DFT results

rhombohedral Nb2TaIn2S6 (R32); r2SCAN+rVV10; formation enthalpy: -1.10 eV per atom